rVV10 run on ordered Al₀.₇₅In₀.₂₅SF in P3m1 finished: lowest Γ-point phonon frequency excluding acoustic modes (imaginary reported as negative) = 66.02 cm^-1
r2SCAN+D3(BJ) run on C₈H₈BrNO₂ in P2₁, under an applied pressure of 4 GPa finished: lowest Γ-point phonon frequency excluding acoustic modes (imaginary reported as negative) = 43.84 cm^-1
SevenNet-0 (machine-learned potential) run on Y₃PtCd₂ in P3̄m1 finished: lowest Γ-point phonon frequency excluding acoustic modes (imaginary reported as negative) = -35.56 cm^-1
WC run on Cd₂PtO₄ in Cmmm finished: lowest Γ-point phonon frequency excluding acoustic modes (imaginary reported as negative) = 72.31 cm^-1